First-principles data

[GW (G₀W₀@PBE)] HgBe3S2Se2 [#25]: computed electronic band gap = 2.43 eV